Calculated properties

Task: estimate the r²SCAN on HSE06 geometries result for C on Si's site next to interstitial Cu in α-quartz SiO2 (P3221) (charge +2, spin 1/2, about C1 symmetry, nucleus: O with 2 Si at 1.62 to 1.64 Å, 2.49 Å from the atom with the most spin).
Answer: ¹⁷O C<sub>Q</sub> -4.63 MHz and Voronoi spin population of the atom 0.010 electrons

Q: What does HSE06 give for a substitutional Al impurity at the La site in hexagonal lanthanum oxide (P-3m1, #164) (charge-state-specific ground-state geometry) (remark: the supercell may bias an open shell's anisotropy; unreliable, as a carrier is only weakly bound; not checked against measurements)?
A: The Fermi level above E<sub>V</sub> at which the stable charge state changes between 0 and -1, for a hydrostatic volume change of -1.5% is 4.857 eV, the Fermi level above E<sub>V</sub> at which the stable charge state changes between 0 and -1, for a hydrostatic volume change of +1.5% is 4.815 eV, the ε(0/-1) − E<sub>VBM</sub> at -2% biaxial (001) strain is 4.920 eV, the ε(0/-1) − E<sub>VBM</sub> at +2% biaxial (001) strain is 4.662 eV, the (0/-1) charge transition level above the VBM at -1% strain under uniaxial stress along [100], most favorable defect orientation is 4.808 eV and the (0/-1) charge transition level above the VBM at +1% strain under uniaxial stress along [100], most favorable defect orientation is 4.802 eV.

Task: estimate the rev-vdW-DF2 result for the surface reaction cyclo[CH<sub>2</sub>CH<sub>2</sub>CHCHCH](ads) → CpH(ads) + H(ads) on Al/Ni-terminated NiAl(110).
Answer: breaking C-H bond distance at the TS 1.64 Å, magnitude of the TS imaginary frequency with the slab atoms held fixed 571 cm^-1, net Bader charge of the adsorbate at the transition state -0.37 e and ZPE(TS) − ZPE(reactant state) -0.16 eV

Q: What does HSE06+rVV10 on r²SCAN+rVV10 geometries give for single Ga atom on free-standing monolayer 1H-MoS<sub>2</sub> with a V_MoS6 vacancy complex (one Mo and its six S neighbours missing) (remark: the same calculation in r2SCAN+rVV10 missed its lab check; the empty opening is metastable)?
A: The maximum binding energy over all sites, relative to the free atom (positive = bound) is 6.33 eV and the lowest-energy-site energy with respect to an adatom on the pristine monolayer is -4.83 eV.